Computed values

Calculations on an m-Hf0.5Zr0.5O2 (001) slab in vacuum (P21/c, 6 cation layers) (alternating Hf and Zr planes, bare surfaces) with r2SCAN+rVV10 (remark: not checked against measurements) yield an effective coordination number (ECoN) of cation layer 1 from the higher-vacuum-level surface of 4.9, an effective coordination number (ECoN) of cation layer 2 from the higher-vacuum-level surface of 6.3, an effective coordination number (ECoN) of cation layer 3 from the higher-vacuum-level surface of 6.6, an effective coordination number (ECoN) of cation layer 4 from the higher-vacuum-level surface of 6.6, an effective coordination number (ECoN) of cation layer 5 from the higher-vacuum-level surface of 6.3 and an effective coordination number (ECoN) of cation layer 6 from the higher-vacuum-level surface of 4.9.
Calculations on an isolated slab with 8 metal-atom layers built from bulk non-polar Pbcn HfO2 in the (111) orientation (orientation given in the axes of a 4.9 × 5.7 × 5.2 Å cell, both faces clean) with r2SCAN+rVV10 (remark: not checked against measurements) yield an ECN of cation layer 1 from each surface, averaged over the two sides of 4.9, an ECN of cation layer 2 from each surface, averaged over the two sides of 5.9, an ECN of cation layer 3 from each surface, averaged over the two sides of 5.9 and an ECN of cation layer 4 from each surface, averaged over the two sides of 5.9.
With r2SCAN+rVV10, we obtain for a free-standing (010) film of 2 cation layers cut from polar orthorhombic (Pca21) ZrO2 (polar axis c, in-plane lattice relaxed, with areas as cut, bare) (remark: not checked against measurements; the film left that phase as it relaxed, and what it became depends on the search) an ECN of cation layer 1 from each surface, averaged over the two sides of 4.9.